Computed values

Q: What does r2SCAN+D3(BJ)-ATM give for trigonal Ga8Se5S3 [P3m1]?
A: The me* is 0.22 m₀.

Task: estimate the DFT (LDA) result for orthorhombic Cu2CoSnSe4 [Fmm2] (+2.25% shear strain between [100] and [010]).
Answer: magnetization M 0.00 μB/atom

Task: estimate the DFT-r2SCAN result for tetragonal KSrZrNbO6 [P4/nmm].
Answer: calculated minimum direct band gap 1.393 eV

Task: estimate the DFT-PBE result for CaGaSnH [P3m1] (remark: without LO-TO splitting).
Answer: maximum zone-center phonon frequency (no LO-TO splitting) 1222 cm^-1